formula & symmetry & case & functional & remark & result & measured \\
\hline
Cu & Fm-3m & at 6 GPa & GGA-PBEsol & - & lattice parameter a 3.527 Å; theoretical density 9.621 g cm⁻³; avg. NN distance r$_{NN}$ 2.494 Å; minimum distance from Cu to its nearest neighbors 2.494 Å; longest Cu bond length in the first coordination shell 2.494 Å; volume change -3.262 % & Cu (fc cubic, Fm-3m) at ambient pressure: density 8.96 g/cm³ (293 K); Cu (fcc, Fm-3m) at ambient pressure: a = 3.61 Å (298 K) \\
Cs$_{2}$Sb$_{2}$Ni$_{2}$O$_{7}$ & P$\bar{3}$m1, No. 164 & - & PBE+U & - & lattice parameter a 5.903 Å; lattice parameter c 9.095 Å & - \\
B$_{2}$AsSb & P3m1, No. 156 & (0001) plane strained biaxially by -2.4% & GGA-PBE & - & lattice parameter a 3.467 Å; lattice parameter c 5.905 Å; theoretical density 5.897 g cm⁻³; avg. NN distance r$_{NN}$ 2.112 Å; minimum distance from As to its nearest neighbors 2.078 Å; longest As bond length in the first coordination shell 2.115 Å & - \\
CoCr2O4 & Fd-3m & - & GGA-PBEsol & doubtful: a missing or small moment may come from starting with too little spin, or none & lattice parameter a 8.005 Å; theoretical density 5.877 g cm⁻³; avg. NN distance r$_{NN}$ 1.861 Å & a = 8.332 Å (spinel, X-ray diffraction), density 5.14 g/cm³ (298 K) \\
Ru4Co3 & R3 & at 10 GPa & GGA-PBE & - & lattice parameter a 6.808 Å; lattice parameter c 6.282 Å; theoretical density 11.48 g cm⁻³; avg. NN distance r$_{NN}$ 2.513 Å & - \\
BaZrGe$_{2}$ & Pmn2$_{1}$, No. 31 & -2% uniaxial strain parallel to [010] & DFT-LDA & - & lattice parameter a 3.910 Å; unit-cell edge length b 8.492 Å; lattice parameter c 5.522 Å; theoretical density 6.771 g cm⁻³; avg. NN distance r$_{NN}$ 2.767 Å; minimum distance from Ge to its nearest neighbors 2.604 Å & - \\
LiFeF$_{4}$ & I4$_{1}$/amd, No. 141 & - & GGA-PBE & not the ground state & lattice parameter a 6.385 Å; lattice parameter c 6.901 Å; theoretical density 3.276 g cm⁻³; avg. NN distance r$_{NN}$ 1.868 Å; minimum distance from F to its nearest neighbors 1.863 Å; longest F bond length in the first coordination shell 1.898 Å & - \\
fcc Ir & Fm-3m & - & GGA-PBEsol & - & lattice parameter a 3.833 Å; theoretical density 22.67 g cm⁻³; avg. NN distance r$_{NN}$ 2.711 Å & a = 3.8 Å (fcc, X-ray diffraction), density 22.55 g/cm³ (299 K, X-ray) \\
AuGaSTe & R3m, No. 160 & 1 GPa & PBE+D3(BJ) & - & lattice parameter a 4.173 Å; lattice parameter c 19.90 Å; theoretical density 7.076 g cm⁻³; avg. NN distance r$_{NN}$ 2.397 Å; minimum distance from Ga to its nearest neighbors 2.239 Å; longest Ga bond length in the first coordination shell 2.239 Å & - \\
VOF & R-3m & - & GGA-PBEsol & - & lattice parameter a 3.341 Å; lattice parameter c 17.68 Å; theoretical density 5.010 g cm⁻³; avg. NN distance r$_{NN}$ 2.055 Å & VOF (rutile, P42/mnm): density 4.46 g/cm³ (directly observed density) \\
Zn$_{4}$S$_{3}$Te & P3m1, No. 156 & - & GGA-PBEsol & - & lattice parameter a 3.913 Å; lattice parameter c 12.84 Å; theoretical density 4.733 g cm⁻³; avg. NN distance r$_{NN}$ 2.353 Å & - \\
TaMnB4 & R3m & -2% biaxial strain in the (0001) plane & GGA-PBEsol & - & lattice parameter a 2.935 Å; lattice parameter c 20.29 Å; theoretical density 9.183 g cm⁻³; avg. NN distance r$_{NN}$ 1.886 Å; minimum distance from B to its nearest neighbors 1.695 Å; longest B bond length in the first coordination shell 2.033 Å & - \\